Formula, Symmetry, System, Theory, Remark, Result
H-terminated Si(110) (one H per surface Si atom), -, "etch step (*Si)(*SiH)2Si(NH2) + H2O(g) → (*Si)(*SiH)Si(NH2)(OH) + *SiH2 (H2O breaking the Si-Si chain bond), lateral cell size: 1.25 nm²", r2SCAN+rVV10, not checked against measurements, pre-reaction adsorption energy (negative = favorable) -0.30 eV; reaction energy from separated reactants to product 0.32 eV; reaction energy ΔE at the best site identified (product minus isolated reactants) 0.27 eV
beta-gallium oxide, C2/m, "Br_{O} defect, 3-fold Ga-coordinated O site, mean distance 1.91 Å, total magnetic moment 0 μB for q = +3 and 1 μB for q = +2", DD-r2SCAN, one charge is never the lowest (negative U), ε(3+/2+) − E_v 1.00 eV; E_c − ε(3+/2+) 4.54 eV
a single Mn adatom on Cu(110), -, -, GGA-PBEsol, the same calculation in r2SCAN+rVV10 missed its lab check on barriers, adatom migration barrier for hopping in the most favourable direction 0.165 eV; activation energy for adatom hopping in the second easiest direction 1.240 eV; activation energy for adatom exchange with a surface atom 0.244 eV
"α-quartz SiO2(10-10) with 7.6 vicinal silanols per nm², after adsorbing 4.6 HF per nm²", -, in-plane supercell area: 1.31 nm2, HSE06//r2SCAN+rVV10, -, VBM of the upper half of the slab vs. vacuum -9.35 eV; vacuum-referenced CBM projected on the upper half of the slab -1.51 eV
Ni2Si, Pnma, S trapped at a vacancy of Si, r²SCAN, "not checked against measurements; the small cell strains the interstitial, raising its energy", log₁₀(N_vac/N_host) for a trapped S fraction of 0.5 at T = 100 °C -63.4; log₁₀(N_vac/N_host) for a trapped S fraction of 0.5 at T = 400 °C -35.4; log₁₀(N_vac/N_host) for a trapped S fraction of 0.5 at T = 800 °C -22.3
tetragonal ditantalum silicide (Ta2Si), I4/mcm, "isolated [001] wire in vacuum, 0.98 nm in diameter,, 24 atoms/cell, cell formula Ta16Si8", PBEsol on rescaled r2SCAN geometries, this method missed its lab check on elements' work functions; partly reconstructed from the ideal cut, workfunction ϕ 3.94 eV
tetragonal tungsten disilicide (WSi2), I4/mmm, "Re_{W} defect, chemical potentials bounded by the elemental phases or spontaneous vacancy formation, competing compounds not considered", r²SCAN, not checked against measurements; may not be converged with the cell's size, "Re impurity formation energy in the W-rich limit, referenced to bulk Re 0.00 eV; Re impurity formation energy in the Si-rich limit, referenced to bulk Re -0.93 eV"
diffusion of the pair of substitutional Mn and a vacancy on Ru sites in bulk CsCl-type RuAl, -, -, r²SCAN, not checked against measurements, barrier to migration 2.31 eV
Ti substituting for Mo at the coincidence interface of tetragonal MoSi2(110) with bcc Ta(110), -, "one solute atom per 1.06 nm², matched at 3:7 surface cells, rotated by 24.7°, Ta strained by 1.4% and -3.1%", RPBE, "the same calculation in r2SCAN missed its lab check; an idealized interface, with no sites tried inside the Ta; the conductor would break within itself first", "Rice-Wang strengthening energy per solute atom (positive = strengthening, negative = embrittling), solute remaining on the MoSi2 surface -0.49 eV"
hydroxylated bixbyite In2O3(111) surface with 3.4 bridging OH groups per nm², -, "O atom (in C2H6InO3; bonded to H and O; donating an H bond to O) of the adsorbed product of the step O-InMe2* + O3 → O-InMe(CH2-OOOH)* (earlier: InMe3 binds at O-H and loses Me as CH4), coverage = 0.56/nm2", PBEsol ΔSCF on r2SCAN+rVV10 geometries, "not checked against measurements; the product may have lower forms; less sure, as electrons probably drifted into a level that the hole pulls down", ΔBE(O 1s) vs. O bonded to O in O3(g) -4.32 eV
Zr on Mo's site beside an adatom of H in free-standing monolayer 2H-MoTe2, -, -, rev-vdW-DF2, -, favoured charge state q for E_F in the middle of the gap -1 e
reaction 2 Ni(dmap)2(g) + 13 AlH(CH3)2(g) → Ni2Al3(s) + 4 Al(dmap)(CH3)2(g) + 6 Al(CH3)3(g) + 13/2 H2(g), -, dmap: 1-dimethylamino-2-propoxide, ωB97M-V with measured sublimation enthalpies and rev-vdW-DF2's formation energy of the solid, this method missed its lab check, reaction enthalpy at 298 K -17.43 eV
p(2×2) asymmetric-dimer reconstruction of clean Ge(100), -, "C atom (bonded to 2 O and C) of intact adsorbed EtCOOH, coverage = 0.78/nm2", r2SCAN on r2SCAN+rVV10 geometries, "less sure, as electrons probably drifted into a level that the hole pulls down", Bader charge of C with the core hole (hole charge included) 0.39 e; Bader electrons gained by the adsorbate upon core-hole creation (overestimates the charge transfer) 0.72
overall reaction 5 Ti(C6H6)2(g) + 6 SiH3Cl(g) → Ti5Si3(s) + 10 C6H6(g) + 3 SiH2Cl2(g) + 6 H2(g), -, -, optB88-vdW//rev-vdW-DF2, "this method missed its lab check, putting depositions too far uphill", "E_elec(products) − E_elec(reactants) -6.30 eV; Gibbs reaction energy at 200 °C, all gases at 1 bar each -10.94 eV; Gibbs reaction energy at 300 °C, all gases at 1 bar each -11.89 eV; Gibbs reaction energy at 400 °C, all gases at 1 bar each -12.84 eV"
gas-phase dissociative electron attachment e⁻ + Pt(CO)3(PMe3) → Pt(CO)3⁻ + PMe3, -, -, B2GP-PLYP-D3(BJ)//ωB97X-D3(BJ), not checked against measurements, thermochemical onset at 0 K 0.12 eV
ferroelectric orthorhombic hafnium oxide, -, "F_{O}-Al_{Hf} associate, charge +1, spin 1/2, on the O site with 3 Hf at a mean 2.10 Å, about C1 symmetry, nucleus: Al with 5 O at 1.88 to 1.98 Å, part of the defect, 1.89 Å from the atom with the most spin", HSE06, "a lower, rearranged state exists; the electron may be partly the host's own; the isotropic part lacks core polarization", smallest-magnitude principal value of the ²⁷Al hyperfine tensor -32.9 MHz; intermediate-magnitude principal value of the ²⁷Al hyperfine tensor -34.6 MHz; largest-magnitude principal component of A(²⁷Al) -35.7 MHz
"SiO2/4H-SiC (polar faces, model 3)", -, Si atom (bonded to 1 H at 1.79 Å and 4 C at 1.89 to 1.93 Å; bonded to the added H; 6.4 Å into the 4H-SiC from the interface at the C face (000-1) of 4H-SiC) at interstitial H (charge -1; 7.0 Å into the 4H-SiC from the interface at the C face (000-1) of 4H-SiC) in a stack, PBEsol ΔSCF on HSE06 geometries, atoms' shifts narrowly missed their lab check; one small model of the interface; the frozen core made Si's shifts 12% too large in test molecules, "Si 2p binding energy shift with respect to the same atom without the defect -0.51 eV; Si 2p ΔBE, initial-state part (with defect minus without, same atom) -0.46 eV; final-state contribution to the Si 2p core-level shift relative to the same atom without the defect -0.05 eV"
WSSe (S-W-Se upward) sliding atop WSSe (Se-W-S upward) from AbA BcB to AbA CaC stacking, -, "biaxially strained by -4%, stacking written from the bottom layer up, anion sites capitalized", LDA, not checked against measurements; the LDA lacks long-range dispersion, E_b 12.22 meV Å⁻²
the reaction CH3CH2I* → CH2CH2I* + H* on Ir(111) precovered with 3.1 acac per nm², -, "1.61 nm² cell, acac: acetylacetonate", optB88-vdW//rev-vdW-DF2, "the same calculation in rev-vdW-DF2 missed its lab check on clean surfaces' barriers; the layer has a lower arrangement that the search missed; the barrier may be too high, as the path starts above the reactants' lowest state; the layer rearranges into a higher form than its reference, and a lower one may exist; the search may have missed a lower arrangement of the layer; it binds differently on the clean surface; the clean surface's cell may differ in width", "ΔE_a,app (covered − clean), with gas-phase reference states 1.89 eV"
bilayer of MoSiGeN4 (N-Ge-N-Mo-N-Si-N from the bottom) on WSi2N4 midway between AbBcBbA BcCaCcB and AbBcBbA CaAbAaC stacking, -, "stacking notation starts at the bottom, capitals mark anions, common in-plane lattice imposed on the layers", HSE06-D3(BJ) on r2SCAN+rVV10 geometries, not checked against measurements, potential step (top vacuum minus bottom vacuum) 596.4 mV
amorphous InGaO_x (In/Ga = 1/2), -, "O atom (bonded to 3 Ga; 3.36 Å from the defect) at interstitial H (charge -1; as a hydroxyl; nearest metals Ga at 2.4 Å, Ga at 2.5 Å, Ga at 2.7 Å, Ga at 2.8 Å and In at 3.2 Å)", r²SCAN, "not checked against measurements; a learned potential made the glass; it may ionize in a larger cell; metals trap two of the electrons, and in HSE06 such forms are almost never as stable as charge +1; without the cell's charged background, about 0.2 eV higher per unit of positive charge; with the core hole its sign may differ", initial-state O 1s core-level binding energy shift relative to the O average in the defect-free film -0.03 eV; change in the atom's initial-state O 1s binding energy on introducing the defect -0.25 eV
theta-alumina, -, "diffusion of interstitial Ar, path: the lowest for long-range travel along one line, charge 0", r²SCAN, not checked against measurements, "activation energy for migration under hydrostatic strain, volume change -1.5% 0.347 eV; activation energy for migration under hydrostatic strain, volume change +1.5% 0.342 eV; diffusion barrier at -2% equibiaxial strain in the (001) plane 0.382 eV; diffusion barrier at +2% equibiaxial strain in the (001) plane 0.320 eV; migration barrier E_m, uniaxially stressed along [100] to -1% strain 0.317 eV; migration barrier E_m, uniaxially stressed along [100] to +1% strain 0.367 eV"
HfO2/SiO2 on s-Si0.75Ge0.25(001) (pseudomorphic to Si), -, added F atom (bonded to 2 Si at 1.78 to 1.81 Å with an angle of 157°; at the Si0.75Ge0.25/SiO2 interface at the channel's upper face) at an O vacancy with added F (charge +1; at the Si0.75Ge0.25/SiO2 interface at the channel's upper face) in a stack, PBEsol ΔSCF on HSE06 geometries, atoms' shifts narrowly missed their lab check; one small model of the interface; the alloy is an ordered stand-in; a final state kept from drawing electrons into an empty level, "F 1s line position on the binding-energy scale (Si0.75Ge0.25 VBM at zero, calibrated to one measured line) 687.94 eV"
"CH3CH2I* → CH3CHI* + H* on Ru(0001) with 1.3 2,4-dimethylpentadienyl ligands per nm² preadsorbed", -, "1.59 nm² cell, dmpd: 2,4-dimethylpentadienyl", harmonic transition-state theory on r2SCAN+rVV10//rev-vdW-DF2, "the same calculation in rev-vdW-DF2 missed its lab check on clean surfaces' barriers; only an estimate, as no saddle converged; further bonds break past the saddle", "log10 k_f(200 °C) in s⁻¹ 4.6; log10 k_f(300 °C) in s⁻¹ 6.0; log10 k_f(400 °C) in s⁻¹ 7.0; lg(k_rev/s⁻¹) at 300 °C, site-normalised, unit coverages 5.2"